The (100) surface of CaZn2Si2 (Imm2) (4.1 Å film) was studied in SevenNet-0 (machine-learned potential), where its E_surf equals 0.61 J/m^2.